Simulation summary

[DD-PBE0 on HSE06 geometries] IGZO (P2/m), complex formed by Li at the Zn position and Si at the Ga position, Ga and Zn ordered in rows, charge +1, spin 1/2, about C1 symmetry, nucleus: O with 2 Ga at 1.86 to 2.08 Å and 2 Zn at 2.04 to 2.05 Å, 2.68 Å from the atom with the most spin: isotropic ¹⁷O hyperfine coupling a = -3.06 MHz, axial ¹⁷O hyperfine coupling b (A∥ = a + 2b) = -7.58 MHz, quadrupole coupling eQVzz/h of ¹⁷O = -2.72 MHz, net spin on the atom (in its Voronoi cell) = 0.039 electrons
[DFT-LDA] polar orthorhombic (Pca21) Hf0.5Zr0.5O2 with Sc on 6.25% of the cation sites and compensating vacancies on 1.56% of the O sites, (111) film at -3% biaxial strain, one quasi-random Hf15Zr15Sc2O63 cell (remark: not checked against measurements): lattice constant a = 5.117 Å, lattice constant b = 4.944 Å, lattice constant c = 4.989 Å
[a collision-limit estimate on PBE0-D3(BJ)] gas-phase reaction ZnFCl → ZnF + Cl (remark: not checked against measurements): log10 of an upper bound on the high-pressure rate constant in s⁻¹ (200 °C) = -29.8, log10 of an upper bound on the high-pressure rate constant in s⁻¹ (300 °C) = -21.7, log10 of an upper bound on the high-pressure rate constant in s⁻¹ (400 °C) = -16.1
[rev-vdW-DF2] MoO(acac)* → MoO* + acac* on Mo(111), acac: acetylacetonate (remark: this method missed its lab check; only an estimate, as no saddle converged): activation barrier from the adsorbed reactant = 1.09 eV
[LAK + Landauer transport] Mo at the Σ5 (210)[001] symmetric tilt grain boundary in fcc Rh, substituting for Rh, 1.24 solute atoms per nm² (remark: the same calculation in r2SCAN missed its lab check on pure metals' clean boundaries; may not be converged): specific resistance added to the clean boundary's = 0.050 fΩ m², specific resistance = 0.352 fΩ m², mean electron reflection probability = 45.5 %, Landauer conductance per area = 1.294 ×10¹⁵ S/m²
[rev-vdW-DF2//r2SCAN+rVV10] bare Cu(111), reaction [C4H4N]* + Hf(NMe2)4 → NMe2* + [C4H4N]Hf(NMe2)3* (Hf(NMe2)4 = tetrakis(dimethylamido)hafnium) at a full inhibitor layer of pyrrole (bound by pyrrole → C4H4N* + ½ H2; 4.0 per nm²), less one molecule per cell,, 1.48 nm² cell (remark: not checked against measurements): transition-state energy (relative to the separated reactants) = -0.61 eV, activation barrier (from the adsorbed state) = 0.35 eV, reaction energy (from the separated reactants to the adsorbed products) = -1.11 eV
[r2SCAN meta-GGA] β-gallium(III) oxide, O vacancy, on the O site with 4 Ga neighbours at a mean 2.01 Å, net spin 0 μB at charge +2 and 1 μB at charge +1, in a metastable form at charge +1 (remark: one charge is never the lowest (negative U); the host also self-traps holes; such energies were too low in their lab check): vertical emission energy if radiative (hole capture at charge +1) = 2.05 eV
[CCSD(T)//PBE0-D3(BJ)] the gas-phase reaction Al(OMe)3 + H2S → Al(OMe)2(SH) + MeOH (remark: not checked against measurements): reaction enthalpy at 298 K = 24.1 kJ/mol
[transition-state theory on ωB97M-V//r2SCAN+rVV10] amorphous SiO2 with 4.1×10¹⁴ OH/cm², reaction O-H* + SiH3(NSi2H6) → O-SiH2(NSi2H6)* + H2 (first ligand exchange), 1.45 nm² cell (remark: r2SCAN+rVV10 missed its lab check on barriers; one patch of a glass that a learned potential made): log10 of the rate of crossing the barrier in s⁻¹ (from the gas at 1 Torr, per free site, 100 °C) = -12.5, log10 of the rate of crossing the barrier in s⁻¹ (from the gas at 1 Torr, per free site, 200 °C) = -10.1, log10 of the rate of crossing the barrier in s⁻¹ (from the gas at 1 Torr, per free site, 300 °C) = -8.4, log10 of the rate of crossing the barrier in s⁻¹ (from the gas at 1 Torr, per free site, 400 °C) = -7.3, log10 of the rate constant of crossing the barrier in s⁻¹ (from the adsorbed state, 100 °C) = -9.8, log10 of the rate constant of crossing the barrier in s⁻¹ (from the adsorbed state, 200 °C) = -5.3
[r2SCAN meta-GGA] copper dialuminide (I4/mcm), free-standing 0.75 nm thick (101) film, 12 atomic layers, both faces Al-terminated and cut 0.34 Å above the next Cu layer, with 4.3 H atoms/nm² adsorbed in an ordered layer on the top face (remark: this method missed its lab check on elements' work functions): work function (mean of the top and bottom faces) = 4.50 eV
[r2SCAN meta-GGA] ε1-copper germanide, with the a axis shorter than b (remark: not checked against measurements): share of the projected density of states at the Fermi level (Cu s orbitals) = 11 %, share of the projected density of states at the Fermi level (Cu p orbitals) = 10 %, share of the projected density of states at the Fermi level (Cu d orbitals) = 34 %, share of the projected density of states at the Fermi level (Ge s orbitals) = 5 %, share of the projected density of states at the Fermi level (Ge p orbitals) = 40 %
[transition-state theory on HSE06-D3(BJ)//r2SCAN+rVV10] amorphous HfO2 with 6.7 OH per 100 Å² of surface, reaction Hf(NMe2)4 → HfC8H24N4(H)* (in which the surface's O-H bond parts, with what it took from the surface in brackets; Hf(NMe2)4 = tetrakis(dimethylamido)hafnium) at a full inhibitor layer of hexanethiol (bound by HexSH + OH* → C6H13S* + H2O; 4.2 per nm²), less one molecule per cell,, 1.19 nm² cell, gas at 10 Pa (remark: not checked against measurements; from a constrained structure, not a true saddle; one patch of a glass that a learned potential made; the reference layer relaxed to a lower form; the top may be a constrained point on the way into the layer; with estimated vibrations): Arrhenius activation energy of the reaction from the adsorbed state (250 °C) = 0.43 eV, log10 of the rate constant of the reaction from the adsorbed state in s⁻¹ (250 °C) = 7.9, log10 of the reverse rate constant in s⁻¹ (250 °C) = 11.8, log10 of the forward rate per site in s⁻¹, ignoring the reverse reaction (250 °C) = -0.4
[ωB97X-D3(BJ)] gaseous AlH(OH2)⁻, doublet, in loosely held pieces, anion of: aquahydridoaluminium: Hirshfeld charge on the Al atom = -0.58 e, Hirshfeld spin population on the Al atom = 0.87
[rev-vdW-DF2] NH3 adlayer on the Mo/Si-terminated (110) surface of tetragonal MoSi2, 1.25 nm² cell: work function (0.8 per nm²) = 3.81 eV, mean Bader charge per adsorbate (0.8 per nm²) = 0.08 e, work function (3.2 per nm²) = 2.57 eV, mean Bader charge per adsorbate (3.2 per nm²) = 0.02 e
[HSE06-D3//r2SCAN+rVV10] AlCl3 on a hydroxylated hexagonal La2O3(0001) slab with 10.0 surface OH per nm², coverage 0.83 per nm², intact (remark: not checked against measurements; partly dissociated, with a bond stretched by over 18%; one of several forms of this termination; the surface is metastable, as it has a lower form; a bond of the surface opens): adsorption energy (against half a free Al2Cl6 molecule) = -3.60 eV
[r2SCAN molecular dynamics] graphite(0001), one impact of a neutral 48 eV Ar atom, incident along the normal, on a line that passes 0.70 Å from C at the top and 0.72 Å from C at the top, slab at 0 K, depths below the host's highest atom, negative above it (remark: one trajectory, not a mean): kinetic energy of the slab (at 0.9 fs) = 0.00 eV, kinetic energy of the slab (at 5.1 fs) = 0.00 eV, kinetic energy of the slab (at 9.4 fs) = 0.06 eV, kinetic energy of the slab (at 14.1 fs) = 1.38 eV, kinetic energy of the slab (at 17.3 fs) = 5.64 eV, kinetic energy of the slab (at 21.5 fs) = 14.76 eV
[r2SCAN+rVV10] H-terminated Si(111) (one H per surface Si atom), band of the bend of SiH bonded to three Si (8 modes per cell) at the reacting site before the step Si-H* + MoO2Cl2 → Si-MoO2Cl* + HCl, 1.2 nm² cell: harmonic wavenumber of the band's lowest mode = 620 cm-1, harmonic wavenumber of the band's highest mode = 637 cm-1
[r2SCAN meta-GGA] amorphous oxide with a metal composition of In:Ga:Zn = 1:2:1, O atom (bonded to 2 In and 1 Ga; 3.06 Å from the defect) at an O vacancy holding one H (charge -1; as H on metal; the missing O was bonded to 1 In and 2 Ga; nearest metals In at 1.6 Å, Ga at 1.7 Å, Ga at 2.0 Å, Zn at 3.4 Å and In at 3.8 Å) (remark: such values missed their lab check; a learned potential made the glass; metals trap two of the electrons, and in HSE06 such forms are almost never as stable as charge +1): quadrupole coupling C_Q of ¹⁷O = 3.77 MHz, field-gradient asymmetry η = 0.18
[HSE06 ΔSCF on r2SCAN+rVV10 geometries] β-Si3N4 (0001) surface without adsorbates, C atom (bonded to H, 2 C and Ru, and to Si of the surface) of intact adsorbed RuCp2, coverage 0.67 per nm² (remark: its lab check passed, but had no case like this; the surface is metastable, as it has a lower form; partly dissociated, with a bond stretched by over 18%): core-level C 1s binding energy (from the vacuum level of the adsorbate-free surface, calibrated to one measured line) = 291.02 eV
[harmonic transition-state theory on optB88-vdW//rev-vdW-DF2] reaction Ru(acac)3* → Ru(acac)2* + acac* on Ru(0001) precovered with 0.6 acac per nm², 1.59 nm² cell, acac: acetylacetonate (remark: the same calculation in rev-vdW-DF2 missed its lab check on clean surfaces' barriers; the barrier may be too high, as the path starts above the reactants' lowest state; DFT didn't follow the whole path; may be too fast, as any rise to the separated fragments isn't counted): log10 of the forward rate constant in s⁻¹ (200 °C) = 2.1, log10 of the forward rate constant in s⁻¹ (300 °C) = 4.0, log10 of the forward rate constant in s⁻¹ (400 °C) = 5.3
[rev-vdW-DF2] Co(iPr-dad)2 adsorbed on Al/Co-terminated CoAl(110), iPr-dad: 1,4-diisopropyl-1,4-diazabutadiene: zero-point energy change on adsorption = -0.05 eV, net Bader charge on the adsorbate = -0.89 e, work function change on adsorption (one adsorbate per 1.6 nm²) = -1.51 eV, highest harmonic wavenumber of the adsorbate = 3087 cm-1
[HSE06 on r2SCAN+rVV10 geometries] non-polar Pbcn phase of HfO2 with 9.38% of the cations replaced by Ba and 4.69% of the O sites vacant for charge compensation, stress-free, one quasi-random Hf29Ba3O61 cell (remark: not checked against measurements): calculated band gap (counting any defect levels) = 5.45 eV
[optB88-vdW//rev-vdW-DF2] Al(CH2CHCH2)(CH3)2 adsorbed on Al/Ni-terminated NiAl(110) (remark: the same calculation in rev-vdW-DF2 missed its lab check): adsorption energy (negative if bound) = -1.30 eV, formation energy (against Al(s), CH4(g) and H2(g)) = 3.10 eV
[one-shot HSE06 on r2SCAN+rVV10 orbitals and geometries] unsupported (01-12) slab of corundum-type α-Al2O3 (space group R-3c) containing 6 cation layers, indexed on a 4.8 × 4.8 × 13.0 Å cell, bare (remark: not checked against measurements; the k-mesh can miss a band edge): ionisation energy (mean of both faces) = 7.45 eV, electron affinity (mean of both faces) = 1.67 eV, calculated band gap (counting any surface states) = 5.77 eV